DFT results

crystal & space group & case & measured & theory & remark & magnetic moment per atom [μB per atom] \\
\hline
TiVO3 & R-3 & - & - & DFT-PBE & - & 0.0 \\
Ni$_{4}$Pd$_{3}$ & R-3m & ferromagnetic & - & DFT (LDA) & - & 0.4 \\
GaMn & P4/mmm & same cell size and shape as TiGa & - & DFT-r2SCAN & - & 1.8 \\
bcc nickel & - & - & Ni (bcc, Im-3m): saturation moment per atom = 0.52 μB (film under 3.5 nm thick on GaAs(001)) & DFT-r2SCAN & - & 0.6 \\
Pb2TiRuO6 & Fm-3m & - & - & DFT-HSE06 & - & 0.2 \\
FeNiPt$_{2}$ & P4/mmm & - & - & DFT-PBE & not the ground state & 1.2 \\
NbO$_{4}$V & Pmma & spins antiparallel between neighbouring (010) planes & - & DFT-HSE06 & - & 0.0 \\
Ca$_{2}$O$_{6}$TiV & P4/mmm & at p = 3 GPa & - & DFT-r2SCAN & doubtful & 0.1 \\
NiPSe$_{3}$ (nickel phosphorus triselenide) & R3 & biaxial ε$_{∥}$ = -0.75%, (0001) plane & - & r2SCAN+rVV10 & - & 0.0 \\
ScMn6Sn3Si3 & P-6m2 & +2.4% biaxial strain in the (0001) plane & - & DFT-PBEsol & - & 0.9 \\
BiMn$_{3}$Na$_{2}$O$_{8}$ & R-3m & - & - & DFT-r2SCAN & - & 0.0 \\
InMn$_{2}$Sb & P-6m2 & - & - & rSCAN & - & 1.3 \\
GaLi$_{2}$Mn$_{3}$O$_{8}$ & R-3m & at p = 12 GPa & - & DFT-r2SCAN & - & 0.6 \\
Co$_{3}$GePd$_{3}$Si$_{2}$ & P-6 & - & - & RPBE & - & 0.2 \\
AlFePtRh & Pmmm & uniaxially strained by +2% along [010] & - & DFT-PBEsol & - & 0.9 \\
MnS & P63/mmc & +2.25% shear strain between [1-100] and [0001] & - & DFT-PBEsol & - & 0.0 \\